formula  symmetry  theory  result
Co5YP3  Cmcm, no. 63  r²SCAN  ΔH_f -0.70 eV/atom
ScCs3SiS5  C2/m, no. 12  HSE06  calculated min. direct gap 3.33 eV; mass density 2.95 g/cm³
Sn2Cu2Gd  P4/nmm, no. 129  r²SCAN  volume per atom 20.4 Å3/atom
Pd6As2Se11  P1, no. 1  r²SCAN  volume per atom 25.1 Å3/atom
Ag2Li4F11  Amm2, no. 38  r²SCAN  energy gain of noncollinear order over the lowest collinear state 0.0 meV per magnetic atom; energy gain of noncollinear order at fixed geometry 0.0 meV per magnetic atom; noncoplanar stabilization energy relative to the most stable coplanar or collinear spin configuration 0.0 meV per magnetic atom; E(trial's own order) − E(lowest order found, collinear or not) 0.0 meV per magnetic atom; net magnetisation per magnetic atom with non-collinear spins allowed 0.00 μ_B; magnetisation with non-collinear order allowed 0.00 T
Mg2KRbF6  Fm-3m, no. 225  HSE06  calculated min. direct gap 9.45 eV; mass density 3.60 g/cm³; energy relative to competing phases 4 meV/atom
PbMn2O4  P-1  r2SCAN+U+rVV10  mass density 6.99 g/cm³; energy relative to competing phases 22 meV/atom
PdCs2Cl4  Immm, no. 71  HSEsol  calculated energy band gap 3.57 eV
CsPF6  Fm-3m  r2SCAN0  calculated energy band gap 10.65 eV
VCaSiO4  Imma, no. 74  r2SCAN+U  ΔH_f -2.89 eV/atom
GaAgLa  Imm2, no. 44  r²SCAN  ΔH_f -0.56 eV/atom
Si4As2Te3  P-3, no. 147  HSE06  calculated energy band gap 1.91 eV